Relaxed structures from a DFT study of HCOOH adsorbed on Ru(0001) precovered with 1.9 (MeCp) per nm²

They can include metastable forms and reference structures, such as a clean host or a free molecule. Learned potentials proposed many of the starting structures, and made any amorphous part.

A slab (C19H23O2Ru100), relaxed in rev-vdW-DF2 with the first 50 atoms held:
144
Lattice="13.5531 0 0 -6.7765 11.7373 0 0 0 25" pbc="T T F"
Ru 0 1.565 6
Ru 2.711 1.565 6
Ru 5.421 1.565 6
Ru 8.132 1.565 6
Ru 10.842 1.565 6
Ru -1.355 3.912 6
Ru 1.355 3.912 6
Ru 4.066 3.912 6
Ru 6.777 3.912 6
Ru 9.487 3.912 6
Ru -2.711 6.26 6
Ru 0 6.26 6
Ru 2.711 6.26 6
Ru 5.421 6.26 6
Ru 8.132 6.26 6
Ru -4.066 8.607 6
Ru -1.355 8.607 6
Ru 1.355 8.607 6
Ru 4.066 8.607 6
Ru 6.776 8.607 6
Ru -5.421 10.955 6
Ru -2.711 10.955 6
Ru 0 10.955 6
Ru 2.711 10.955 6
Ru 5.421 10.955 6
Ru 1.355 0.782 8.138
Ru 4.066 0.782 8.138
Ru 6.777 0.782 8.138
Ru 9.487 0.782 8.138
Ru 12.198 0.782 8.138
Ru 0 3.13 8.138
Ru 2.711 3.13 8.138
Ru 5.421 3.13 8.138
Ru 8.132 3.13 8.138
Ru 10.843 3.13 8.138
Ru -1.355 5.477 8.138
Ru 1.355 5.477 8.138
Ru 4.066 5.477 8.138
Ru 6.777 5.477 8.138
Ru 9.487 5.477 8.138
Ru -2.711 7.825 8.138
Ru 0 7.825 8.138
Ru 2.711 7.825 8.138
Ru 5.421 7.825 8.138
Ru 8.132 7.825 8.138
Ru -4.066 10.172 8.138
Ru -1.355 10.172 8.138
Ru 1.355 10.172 8.138
Ru 4.066 10.172 8.138
Ru 6.777 10.172 8.138
Ru 6.778 8.603 10.236
Ru -0.009 1.574 10.289
Ru 2.704 1.575 10.274
Ru 5.413 1.562 10.271
Ru 8.128 1.565 10.284
Ru 10.839 1.569 10.264
Ru -1.36 3.918 10.261
Ru 1.351 3.915 10.258
Ru 4.067 3.922 10.252
Ru 6.78 3.91 10.291
Ru 9.487 3.915 10.26
Ru 8.128 6.249 10.284
Ru -2.713 6.258 10.295
Ru 0.001 6.252 10.276
Ru 2.717 6.261 10.277
Ru 5.426 6.257 10.301
Ru -4.061 8.609 10.278
Ru -1.351 8.606 10.267
Ru 1.349 8.614 10.26
Ru 4.068 8.614 10.267
Ru -0.004 10.946 10.268
Ru -5.428 10.961 10.28
Ru -2.701 10.954 10.261
Ru 2.708 10.953 10.279
Ru 5.41 10.956 10.269
Ru 1.324 0.788 12.314
Ru 6.807 0.798 12.318
Ru 9.465 0.8 12.327
Ru 12.177 0.813 12.321
Ru 5.429 3.112 12.319
Ru 8.152 3.104 12.333
Ru 10.818 3.12 12.332
Ru -1.399 5.479 12.333
Ru 4.076 5.463 12.333
Ru 9.499 5.476 12.335
Ru -2.698 7.789 12.326
Ru 0.014 7.834 12.323
Ru 8.161 7.805 12.315
Ru 2.68 7.861 12.315
Ru -4.066 10.156 12.341
Ru 1.343 10.166 12.324
Ru 4.098 0.777 12.372
Ru -0.008 3.13 12.434
Ru 2.714 3.124 12.375
Ru 6.781 5.435 12.415
Ru 1.353 5.511 12.367
Ru 5.4 7.825 12.36
Ru 6.754 10.174 12.354
Ru -1.341 10.16 12.454
Ru 4.037 10.196 12.457
H 6.764 3.209 14.325
C 2.423 4.601 14.421
C 6.326 8.669 14.402
C -3.753 11.546 14.413
C 4.376 0.334 14.492
C 0.74 2.963 14.536
C 2.208 3.164 14.482
C 0.114 4.258 14.504
C 1.151 5.309 14.502
C 4.977 8.137 14.466
C 4.067 9.3 14.538
C -2.286 9.723 14.531
C -3.71 10.093 14.461
C 6.276 10.13 14.464
O 6.793 5.601 14.609
C 4.845 10.507 14.569
C -1.48 10.911 14.592
H 2.138 0.381 14.707
H 3.365 5.067 14.739
H 7.196 8.082 14.713
H 11.705 0.919 14.925
H -0.892 4.45 14.888
H -1.956 8.759 14.927
H 4.616 1.269 15.006
H 0.283 2.098 15.018
H 2.897 2.518 15.029
H 0.071 7.104 15.049
H 4.756 7.188 14.957
H 3.07 9.24 14.978
H -4.478 9.499 14.961
H 7.029 10.691 15.027
H 7.179 0.145 15.069
H 10.121 0.186 15.235
H 1.839 7.241 15.184
C 11.205 0.011 15.311
O 6.73 3.443 15.343
C 0.988 6.557 15.33
H 0.421 10.113 15.252
C -0.2 11.013 15.379
C 6.764 4.741 15.498
H 0.924 6.305 16.406
H 4.697 11.648 16.381
H -0.434 11.129 16.455
H 6.764 5.047 16.559

A slab (C19H23O2Ru100), relaxed in rev-vdW-DF2 with the first 50 atoms held:
144
Lattice="13.5531 0 0 -6.7765 11.7373 0 0 0 25" pbc="T T F"
Ru 0 1.565 6
Ru 2.711 1.565 6
Ru 5.421 1.565 6
Ru 8.132 1.565 6
Ru 10.842 1.565 6
Ru -1.355 3.912 6
Ru 1.355 3.912 6
Ru 4.066 3.912 6
Ru 6.777 3.912 6
Ru 9.487 3.912 6
Ru -2.711 6.26 6
Ru 0 6.26 6
Ru 2.711 6.26 6
Ru 5.421 6.26 6
Ru 8.132 6.26 6
Ru -4.066 8.607 6
Ru -1.355 8.607 6
Ru 1.355 8.607 6
Ru 4.066 8.607 6
Ru 6.776 8.607 6
Ru -5.421 10.955 6
Ru -2.711 10.955 6
Ru 0 10.955 6
Ru 2.711 10.955 6
Ru 5.421 10.955 6
Ru 1.355 0.782 8.138
Ru 4.066 0.782 8.138
Ru 6.777 0.782 8.138
Ru 9.487 0.782 8.138
Ru 12.198 0.782 8.138
Ru 0 3.13 8.138
Ru 2.711 3.13 8.138
Ru 5.421 3.13 8.138
Ru 8.132 3.13 8.138
Ru 10.843 3.13 8.138
Ru -1.355 5.477 8.138
Ru 1.355 5.477 8.138
Ru 4.066 5.477 8.138
Ru 6.777 5.477 8.138
Ru 9.487 5.477 8.138
Ru -2.711 7.825 8.138
Ru 0 7.825 8.138
Ru 2.711 7.825 8.138
Ru 5.421 7.825 8.138
Ru 8.132 7.825 8.138
Ru -4.066 10.172 8.138
Ru -1.355 10.172 8.138
Ru 1.355 10.172 8.138
Ru 4.066 10.172 8.138
Ru 6.777 10.172 8.138
Ru 2.711 10.953 10.241
Ru 0.009 1.564 10.261
Ru 2.707 1.558 10.269
Ru 5.422 1.565 10.283
Ru 8.121 1.563 10.268
Ru 10.838 1.571 10.276
Ru -1.359 3.923 10.273
Ru 1.348 3.907 10.264
Ru 4.064 3.919 10.29
Ru 6.769 3.924 10.272
Ru 9.48 3.919 10.284
Ru -2.713 6.26 10.259
Ru 0.003 6.261 10.264
Ru 2.719 6.254 10.29
Ru 5.419 6.262 10.261
Ru 8.12 6.262 10.274
Ru -4.069 8.597 10.278
Ru -1.351 8.61 10.272
Ru 1.357 8.606 10.29
Ru 4.059 8.605 10.271
Ru 6.776 8.609 10.295
Ru -5.42 10.956 10.267
Ru -2.713 10.959 10.259
Ru 0.002 10.959 10.269
Ru 5.426 10.96 10.27
Ru 4.053 0.774 12.324
Ru 9.467 0.781 12.347
Ru 12.199 0.768 12.345
Ru 2.738 3.133 12.313
Ru 5.393 3.091 12.317
Ru 8.133 3.134 12.317
Ru 10.814 3.13 12.312
Ru 1.381 5.481 12.326
Ru 0.033 7.803 12.334
Ru 2.677 7.808 12.326
Ru 8.125 7.858 12.328
Ru 6.795 10.143 12.323
Ru -4.058 10.179 12.322
Ru -1.384 10.202 12.314
Ru 4.077 10.155 12.312
Ru 6.749 0.787 12.445
Ru 0.035 3.124 12.367
Ru 6.781 5.439 12.409
Ru -1.355 5.471 12.376
Ru 4.021 5.457 12.402
Ru 9.502 5.477 12.406
Ru -2.707 7.857 12.362
Ru 5.387 7.881 12.353
Ru 1.351 10.149 12.391
Ru 1.37 0.771 12.457
C 5.442 6 14.154
C -1.057 2.127 14.413
H 4.446 5.48 14.414
C -1.635 6.929 14.428
C 2.212 10.907 14.437
C 0.445 0.334 14.537
C 9.024 0.637 14.457
C 12.568 0.678 14.469
C 0.287 2.681 14.485
C 10.205 5.323 14.52
O 6.548 5.433 14.527
C -1.877 5.498 14.482
C 9.605 6.631 14.483
C -2.894 7.66 14.5
C 0.839 10.461 14.496
C -0.008 11.675 14.545
C 7.619 1.092 14.55
C 1.228 1.537 14.591
O 5.3 7.38 14.569
H 11.601 2.686 14.707
H 7.789 3.264 14.72
H -0.684 7.374 14.747
H 3.051 10.288 14.771
H 8.595 6.818 14.855
H 6.191 7.653 14.882
H -5.981 11.118 14.939
H 11.809 0.067 14.959
H 9.795 1.163 15.031
H 0.508 3.619 15.001
H 9.723 4.473 15.005
H -1.203 4.838 15.031
H -3.953 9.47 15.043
H 0.547 9.524 14.973
H -1.006 11.68 14.986
H 3.096 2.54 15.059
C 7.279 2.402 15.198
H 6.2 2.616 15.159
H -2.185 9.587 15.178
H 3.142 0.773 15.255
C -3.042 8.912 15.325
C 2.506 1.664 15.377
H 7.602 2.397 16.258
H -3.108 8.663 16.402
H 2.272 1.783 16.452

A slab (C19H23O2Ru100), relaxed in rev-vdW-DF2 with the first 50 atoms held:
144
Lattice="13.5531 0 0 -6.7765 11.7373 0 0 0 25" pbc="T T F"
Ru 0 1.565 6
Ru 2.711 1.565 6
Ru 5.421 1.565 6
Ru 8.132 1.565 6
Ru 10.842 1.565 6
Ru -1.355 3.912 6
Ru 1.355 3.912 6
Ru 4.066 3.912 6
Ru 6.777 3.912 6
Ru 9.487 3.912 6
Ru -2.711 6.26 6
Ru 0 6.26 6
Ru 2.711 6.26 6
Ru 5.421 6.26 6
Ru 8.132 6.26 6
Ru -4.066 8.607 6
Ru -1.355 8.607 6
Ru 1.355 8.607 6
Ru 4.066 8.607 6
Ru 6.776 8.607 6
Ru -5.421 10.955 6
Ru -2.711 10.955 6
Ru 0 10.955 6
Ru 2.711 10.955 6
Ru 5.421 10.955 6
Ru 1.355 0.782 8.138
Ru 4.066 0.782 8.138
Ru 6.777 0.782 8.138
Ru 9.487 0.782 8.138
Ru 12.198 0.782 8.138
Ru 0 3.13 8.138
Ru 2.711 3.13 8.138
Ru 5.421 3.13 8.138
Ru 8.132 3.13 8.138
Ru 10.843 3.13 8.138
Ru -1.355 5.477 8.138
Ru 1.355 5.477 8.138
Ru 4.066 5.477 8.138
Ru 6.777 5.477 8.138
Ru 9.487 5.477 8.138
Ru -2.711 7.825 8.138
Ru 0 7.825 8.138
Ru 2.711 7.825 8.138
Ru 5.421 7.825 8.138
Ru 8.132 7.825 8.138
Ru -4.066 10.172 8.138
Ru -1.355 10.172 8.138
Ru 1.355 10.172 8.138
Ru 4.066 10.172 8.138
Ru 6.777 10.172 8.138
Ru -1.361 3.911 10.245
Ru 6.78 8.606 10.236
Ru -0.003 1.567 10.289
Ru 2.704 1.57 10.27
Ru 5.418 1.558 10.274
Ru 8.128 1.565 10.284
Ru 10.837 1.566 10.27
Ru 1.351 3.921 10.273
Ru 4.062 3.921 10.26
Ru 6.78 3.909 10.286
Ru 9.485 3.919 10.255
Ru -2.713 6.261 10.288
Ru -0.001 6.254 10.269
Ru 2.712 6.26 10.284
Ru 5.427 6.256 10.29
Ru 8.127 6.251 10.285
Ru -4.062 8.613 10.283
Ru -1.349 8.608 10.266
Ru 1.349 8.609 10.273
Ru 4.067 8.613 10.268
Ru -5.425 10.963 10.273
Ru -2.7 10.957 10.259
Ru -0.004 10.951 10.27
Ru 2.712 10.954 10.279
Ru 5.411 10.954 10.267
Ru 1.342 0.803 12.323
Ru 6.811 0.801 12.322
Ru 9.469 0.802 12.327
Ru 12.191 0.803 12.319
Ru 2.744 3.138 12.32
Ru 5.407 3.125 12.318
Ru 8.16 3.107 12.332
Ru 10.808 3.116 12.329
Ru 4.072 5.452 12.316
Ru 9.478 5.487 12.327
Ru -2.718 7.812 12.317
Ru 0.029 7.84 12.324
Ru 2.694 7.848 12.317
Ru 8.164 7.805 12.316
Ru -4.067 10.166 12.343
Ru 1.346 10.168 12.324
Ru 6.756 10.18 12.349
Ru 4.092 0.793 12.38
Ru 0.002 3.132 12.378
Ru 6.784 5.433 12.415
Ru -1.364 5.484 12.376
Ru 5.409 7.823 12.36
Ru 1.393 5.487 12.468
Ru -1.343 10.166 12.459
Ru 4.038 10.191 12.458
H 6.776 3.196 14.319
C -1.044 4.224 14.43
C 6.324 8.634 14.405
C -3.782 11.558 14.419
C 4.337 0.369 14.501
C 0.261 3.575 14.488
C -0.869 5.665 14.479
C 0.588 5.911 14.545
C 4.973 8.118 14.469
C 4.072 9.288 14.539
C -2.283 9.758 14.535
C -3.715 10.105 14.463
C 6.289 10.096 14.459
C 1.278 4.651 14.583
O 6.784 5.587 14.611
C 4.862 10.487 14.566
C -1.5 10.962 14.595
H 2.103 0.388 14.714
H -1.967 3.728 14.747
H 7.19 8.04 14.716
H 11.779 0.892 14.916
H 4.735 7.164 14.941
H 7.152 0.224 15.048
H 4.549 1.308 15.018
H 0.396 2.637 15.035
H 3.098 3.525 14.982
H -1.593 6.315 14.976
H 1.005 6.824 14.977
H -1.935 8.81 14.953
H 3.072 9.232 14.976
H -4.474 9.499 14.962
H 7.045 10.653 15.021
H 10.167 0.206 15.218
H 3.248 5.275 15.236
C 11.245 0.002 15.302
O 6.737 3.426 15.337
C 2.56 4.422 15.34
H 0.415 10.194 15.25
C -0.216 11.087 15.372
C 6.753 4.723 15.497
H 2.337 4.276 16.415
H -0.444 11.216 16.448
H 4.728 11.638 16.374
H 6.735 5.024 16.559

A slab (C19H23O2Ru100), relaxed in rev-vdW-DF2 with the first 50 atoms held:
144
Lattice="13.5531 0 0 -6.7765 11.7373 0 0 0 25" pbc="T T F"
Ru 0 1.565 6
Ru 2.711 1.565 6
Ru 5.421 1.565 6
Ru 8.132 1.565 6
Ru 10.842 1.565 6
Ru -1.355 3.912 6
Ru 1.355 3.912 6
Ru 4.066 3.912 6
Ru 6.777 3.912 6
Ru 9.487 3.912 6
Ru -2.711 6.26 6
Ru 0 6.26 6
Ru 2.711 6.26 6
Ru 5.421 6.26 6
Ru 8.132 6.26 6
Ru -4.066 8.607 6
Ru -1.355 8.607 6
Ru 1.355 8.607 6
Ru 4.066 8.607 6
Ru 6.776 8.607 6
Ru -5.421 10.955 6
Ru -2.711 10.955 6
Ru 0 10.955 6
Ru 2.711 10.955 6
Ru 5.421 10.955 6
Ru 1.355 0.782 8.138
Ru 4.066 0.782 8.138
Ru 6.777 0.782 8.138
Ru 9.487 0.782 8.138
Ru 12.198 0.782 8.138
Ru 0 3.13 8.138
Ru 2.711 3.13 8.138
Ru 5.421 3.13 8.138
Ru 8.132 3.13 8.138
Ru 10.843 3.13 8.138
Ru -1.355 5.477 8.138
Ru 1.355 5.477 8.138
Ru 4.066 5.477 8.138
Ru 6.777 5.477 8.138
Ru 9.487 5.477 8.138
Ru -2.711 7.825 8.138
Ru 0 7.825 8.138
Ru 2.711 7.825 8.138
Ru 5.421 7.825 8.138
Ru 8.132 7.825 8.138
Ru -4.066 10.172 8.138
Ru -1.355 10.172 8.138
Ru 1.355 10.172 8.138
Ru 4.066 10.172 8.138
Ru 6.777 10.172 8.138
Ru -0.001 6.261 10.238
Ru 0.009 1.561 10.276
Ru 2.71 1.558 10.261
Ru 5.418 1.569 10.265
Ru 8.12 1.568 10.255
Ru 10.845 1.565 10.278
Ru -1.353 3.916 10.303
Ru 1.357 3.907 10.276
Ru 4.071 3.914 10.294
Ru 6.778 3.906 10.273
Ru 9.495 3.914 10.277
Ru -2.708 6.268 10.27
Ru 2.716 6.263 10.276
Ru 5.426 6.258 10.265
Ru 8.129 6.264 10.261
Ru -4.068 8.607 10.283
Ru -1.368 8.608 10.269
Ru 1.35 8.611 10.278
Ru 4.074 8.603 10.259
Ru 6.775 8.596 10.28
Ru -5.42 10.959 10.27
Ru -2.718 10.961 10.266
Ru -0.008 10.962 10.286
Ru 2.7 10.962 10.268
Ru 5.416 10.953 10.269
Ru 4.036 0.768 12.335
Ru 9.47 0.772 12.349
Ru 0.027 3.126 12.343
Ru 2.737 3.146 12.325
Ru 5.385 3.131 12.329
Ru 10.835 3.139 12.329
Ru 4.078 5.441 12.326
Ru 1.379 5.458 12.312
Ru 6.79 5.485 12.322
Ru 9.461 5.507 12.316
Ru -0.023 7.828 12.348
Ru 2.713 7.808 12.344
Ru 8.126 7.815 12.326
Ru -4.084 10.197 12.331
Ru -1.38 10.205 12.322
Ru 1.319 10.171 12.312
Ru 6.8 10.152 12.304
Ru 12.216 0.747 12.354
Ru 1.361 0.791 12.428
Ru 6.771 0.783 12.44
Ru 8.126 3.16 12.364
Ru -1.37 5.469 12.386
Ru 5.436 7.806 12.449
Ru 4.08 10.149 12.355
Ru -2.737 7.845 12.455
C 0.432 1.181 14.329
O 12.738 0.679 14.359
C 9.223 2.269 14.394
C -0.492 6.223 14.426
C 3.031 9.189 14.421
C 7.59 0.59 14.54
C 9.049 0.827 14.466
C 6.927 1.866 14.522
O 0.315 2.694 14.481
C 7.936 2.945 14.503
C -1.862 5.76 14.49
C -2.721 6.965 14.547
C 4.507 7.374 14.534
C -0.474 7.69 14.461
C 3.081 7.737 14.468
C 4.377 9.722 14.48
C -1.884 8.131 14.566
C 5.303 8.569 14.584
H 10.162 2.755 14.698
H 2.141 9.76 14.708
H 0.357 5.611 14.751
H 5.923 2.029 14.922
H -0.543 2.808 14.947
H 4.845 6.416 14.936
H -1.717 10.285 14.865
H 4.639 10.68 14.935
H 9.771 0.204 14.996
H -2.15 4.828 14.982
H -3.718 6.955 14.993
H 2.317 7.135 14.963
H 0.297 8.219 15.031
H 7.184 9.557 15.043
H 0.383 11.444 15.012
H 6.812 4.706 15.073
H 1.066 0.85 15.175
H 8.577 4.899 15.169
H 7.215 7.786 15.235
H -3.317 9.616 15.232
C 7.752 4.188 15.333
C -2.239 9.404 15.285
C 6.59 8.684 15.36
H -1.944 9.322 16.349
H 7.719 3.936 16.41
H 6.362 8.806 16.436
